OH/NH-terminated β-Si<sub>3</sub>N<sub>4</sub>(0001) with 6.0 OH nm⁻² and 6.0 NH nm⁻², N atom (in C12H33HfN4; bonded to H, 2 C and Hf) of reacted Hf(NEtMe)4 (turned into C12H33HfN4 (with H from the slab, on O)), adsorbate coverage of 0.67 per nm² | HSE06 ΔSCF on r2SCAN+rVV10 geometries (remark: not checked against measurements; the surface is metastable, as it has a lower form; other products may be lower) | ΔBE(N 1s) relative to N bonded to 2 C and 1 Hf in Hf(NEtMe)4(g): 2.79 eV